Calculated properties

compound, system, method, remark, result
amorphous InGaZnO4 quenched at 3 K/ps, "O atom (bonded to 1 Ga and 3 Zn; 3.40 Å from the defect) at an O vacancy holding one H (charge +1; as H on metal; the missing O was bonded to 2 In and 1 Zn; nearest metals Zn at 2.1 Å, In at 2.1 Å, In at 2.1 Å, Ga at 3.0 Å and Zn at 3.5 Å)", r²SCAN, "such values missed their lab check; a learned potential made the glass; the sign means little, as η is near 1", ¹⁷O NMR quadrupolar coupling parameter C_Q -3.80 MHz; asymmetry parameter η of the electric field gradient tensor 0.95
amorphous In-Zn oxide (In:Zn = 1:1), "12 non-hydroxyl O atoms (those within 4 Å of the defect) at interstitial H (charge +1; as a hydroxyl; nearest metals Zn at 2.2 Å, Zn at 2.3 Å, In at 2.4 Å, Zn at 2.8 Å and In at 2.9 Å)", r²SCAN, "not checked against measurements; a learned potential made the glass; without the cell's charged background, about 0.2 eV higher per unit of positive charge", mean initial-state O 1s core-level shift (CLS) in binding energy vs. the same atoms without the defect 0.21 eV
an O vacancy with added 2 H near the interface of amorphous Al2O3 on amorphous In3GaZn2O8, 0.4 Å into the amorphous In3GaZn2O8 from interface 1, HSE06, one site in one model; a metastable level; the glass itself may hold the carrier; the passivant doesn't stay bonded at the defect; includes a wider rearrangement of the stack; this method missed its lab check, "ε(+3/+2) − E_VBM, a-In3GaZn2O8 0.52 eV"
gaseous MoCl(PMe3)2⁻, anion of: chlorobis(trimethylphosphine)molybdenum, ωB97M-V//ωB97X-D3(BJ), -, ground-state multiplicity 3
polar o-phase (Pca21) HfO2 (111) film with 5 layers of metal ions and vacuum on both sides, "polar c axis, coverage of 1 HF per 45 Å² on each face", PBEsol on r²SCAN+rVV10 geometries, not checked against measurements; sensitive to the arrangement of H, vacuum level difference between the polar faces (positive minus negative) -1.99 eV
process BH(PH3)(g) + e⁻ → B(PH3)(g) + H⁺(g) + 2e⁻, -, CCSD(T)//ωB97X-D3(BJ), not checked against measurements; a ground state's spin is unsure, thermodynamic threshold (T = 0 K) 17.39 eV
polar o-phase (Pca21) Hf0.5Zr0.5O2 (001) film with 6 layers of metal ions and vacuum on both sides, "polarization along c, alternating Hf and Zr planes, 1 Cl⁻ adsorbed on the positive surface and as many H⁺ on the negative surface per 26 Å² cell", one-shot HSE06 on r²SCAN+rVV10 orbitals and geometries, this method missed its lab check; sensitive to the arrangement of H; the k-mesh can miss a band edge, bulk-based ionization potential (IP) of the positive polar face 7.95 eV; E_vac − E_VBM(bulk) at the negative polar surface 7.53 eV
hydrogen-terminated Si(001)-2×1 surface, "reaction GeCl2(g) + H* → GeHCl2* (insertion in a surface bond) at a surface Ge atom next to Si, 2.36 nm² supercell", r²SCAN+rVV10, -, zero-point energy correction to the activation barrier from the adsorbed state -0.02 eV; ΔZPE‡ relative to the separated reactants -0.01 eV; ΔZPE_ads (pre-reaction state) 0.01 eV; zero-point correction to the reaction energy (from the separated reactants to the product) 0.05 eV